| crystal | space group | method | result |
|---|---|---|---|
| Pt6NiCo | P4/mmm, no. 123 | r²SCAN | unsigned on-site spin magnetic moment (Co, w/ SOC) 2.25 μB; unsigned on-site spin magnetic moment (Ni, w/ SOC) 0.81 μB; unsigned on-site spin magnetic moment (Pt, w/ SOC) 0.23 μB; total ms (with SOC) 4.21 μB per formula unit |
| NpBe2RbCl8 | R-3, no. 148 | r²SCAN+rVV10 | unsigned on-site spin magnetic moment (Np, w/ SOC) 3.57 μB; total ms (with SOC) 3.88 μB per formula unit |
| ferrotantalite (ferrous tantalate) | - | r²SCAN+U | unsigned on-site spin magnetic moment (Fe, w/ SOC) 3.44 μB; total ms (with SOC) 4.00 μB per formula unit |
| Cs2NaCmF6 | Fm-3m | r²SCAN | abs(ms) on Cm (SOC) 6.17 μB; total ms (with SOC) 6.83 μB per formula unit |